Computed values

Formula, Space group, Theory, Softest optical mode frequency at q = 0 (negative if unstable) [1/cm]
Ga1 Mg1 Ni6, "P4/mmm, No. 123", DFT (PBEsol), 140.7
Lu2 Ni1 O6 V1, "R-3, No. 148", MACE-MPA-0 (machine-learned potential), 114.5
Co1 Mo1 Ru3 Ti3, "P4mm, No. 99", DFT (PBEsol), 81.68
Mg1 Sc2 Te4, "Ama2, No. 40", MACE-MPA-0 (machine-learned potential), 27.69